DFT results

Calculations on HfMo2TiO8 (space group P2/m) with GGA-PBE yield a net magnetization of 0.33 μB per atom.